With PBE, we obtain for the (010) surface of monoclinic MgO3Sn2 (P21/m, no. 11) (t_film = 4.0 Å) a surface energy per unit area of 0.3 J/m^2.

Calculations on the (010) surface of monoclinic Al3NPSb (Cm, no. 8) (t_film = 5.4 Å) with PBEsol yield a theoretical minimum direct energy gap of 0.449 eV.

Calculations on a (11-20) film of InGaAlAs3 (about 8 Å thick (on the ordered crystal's own axes), with P for the outermost As) with PBE yield a theoretical VBM–CBM gap of 1.2 eV.

With PBE, we obtain for tetragonal Ga5W2 (P4/mbm, no. 127) a theoretical VBM–CBM gap of 0.0 eV.